DFT results

HISS predicts that Mg on Ga's site with added H near the interface of SiO2 on the polar faces of GaN (in the GaN, 3.5 Å away from interface 1 with SiO<sub>2</sub>, gallium face (0001)) (remark: one site in one model; not checked against measurements) has a passivation reaction energy (negative if exothermic) exchanging atoms with H2 molecules (Fermi level at mid-gap of GaN) of -0.20 eV.